First-principles data

Crystal & Symmetry & Case & Theory & Remark & Result \\
\hline
pristine RuAl(110) & - & Cl atom (bonded to Ru of the surface) of intact adsorbed SOCl2, coverage 1.00 per nm² & r2SCAN+rVV10 & partly dissociated, with a bond stretched by over 18%; at best metastable, as a reacted form is lower & d(Cl–Ru_surf) 2.37 angstrom; vertical distance above the highest heavy atom of the adsorbate-free surface 2.4 angstrom \\
excess Mo atom dissolved in porous OSG (SiCOH) at two methyl groups per three Si & - & charge +1, mean over cells & PBEsol on r2SCAN geometries & not checked against measurements; the glass is a bond-switching model; an electronic state is unsure; a saddle is unconfirmed; a lower path may be missing & ΔE‡ for 10 Å migration from the lowest-energy site 2.66 eV \\
HfO2 & Pca21 & B migration by the interstitial mechanism, path: the lowest for long-range travel along one line, charge -1 & HSE06 hybrid DFT & not checked against measurements & migration barrier E_m 1.35 eV \\
underdense amorphous InGaZnO₄ of density 4.75 g/cm³ & - & In atom (neighbours O at 2.05, 2.10, 2.26 and 2.40 Å; H at 1.76 Å; nearest metal Zn at 3.13 Å; 1.76 Å from the defect) at interstitial H (charge -1; as H on metal; nearest metals In at 1.8 Å, Ga at 2.7 Å, Zn at 2.8 Å, Ga at 3.1 Å and In at 3.3 Å) & HSE06 on r2SCAN geometries & such values missed their lab check, which had only other elements; a learned potential made the glass; usually not the lowest form at this charge & ¹¹⁵In quadrupolar coupling constant C_Q -389 MHz; η_Q 0.77 \\
an adlayer of cod on Ru(0001) & - & 1.59 nm² cell, cod: 1,5-cyclooctadiene & r2SCAN+rVV10//rev-vdW-DF2 & not checked against measurements; lies above a mixture of thinner and denser layers in rev-vdW-DF2 & integral adsorption energy per adsorbate at 2.5 nm⁻² (negative if bound) -2.17 eV \\
gas-phase dissociative ionization e⁻ + WF6(NMe3) → WF5(NMe3)⁺ + F + 2 e⁻ & - & - & PBE0-D3(BJ)//ωB97X-D3(BJ) & not checked against measurements & thermochemical threshold at 0 K 11.44 eV \\
calcium fluoride (CaF₂) & Fm3̄m & Si replacing Ca & r2SCAN meta-GGA & - & unpaired electron count at charge +2 0.0; unpaired electron count at charge 0 0.0; unpaired electron count at charge -1 1; unpaired electron count at charge -2 0.0; unpaired electron count at charge -3 1; unpaired electron count at charge -4 0.0 \\
amorphous Ga2O3 & - & O atom (neighbours Ga at 1.87 Å (which has 4 O), Ga at 1.91 Å (4 O), Ga at 1.93 Å (5 O); 2.3 Å from the defect) at an O vacancy (charge +2; the missing O was bonded to 3 Ga; nearest metals Ga at 2.0 Å, Ga at 2.1 Å, Ga at 2.7 Å, Ga at 3.0 Å and Ga at 3.0 Å) & HSE06 ΔSCF on r2SCAN geometries & not checked against measurements; a learned potential made the glass; without the cell's charged background, about 0.2 eV higher per unit of positive charge & O 1s core-level binding energy shift relative to the O average in the defect-free film 0.73 eV \\